near-interface O vacancy in SiO2/Si(001), 0.0 Å into the Si from interface 1, total charge 0, reaction: Si-Si + H2 → Si-H + H-Si by r²SCAN+rVV10 (remark: one path at one site in one model; the products have a lower arrangement; not checked against measurements) → relative energy of the final state (zero: separated neutral site and H2 gas molecule) 0.60 eV
a-HfO2/a-In3GaZn2O8 interface with a nearby oxygen vacancy, 1.2 Å into the amorphous HfO2 from interface 2, total charge 0, reaction: the O vacancy + H2 → 2 H on its cations by r²SCAN (remark: one path at one site in one model; an end point may not be fully relaxed; may include a change elsewhere in the stack; not checked against measurements) → relative energy of the final state (zero: separated neutral site and H2 gas molecule) -0.26 eV
O vacancy in the near-interface region of amorphous Al2O3 on (001)-oriented bixbyite In2O3, 2.4 Å into the bixbyite In2O3 from interface 1, total charge 0, reaction: the O vacancy + H2 → 2 H on its cations by HSE06 (remark: one path at one site in one model; the products have a lower arrangement; not checked against measurements) → relative energy of the final state (zero: separated neutral site and H2 gas molecule) 0.56 eV
O vacancy near the amorphous Al2O3/β-Ga2O3(-201) interface, 3.1 Å into the amorphous Al2O3 from interface 1, total charge 0, reaction: the O vacancy + H2 → 2 H on its cations by HISS (remark: one path at one site in one model; not checked against measurements) → relative energy of the final state (zero: separated neutral site and H2 gas molecule) -1.05 eV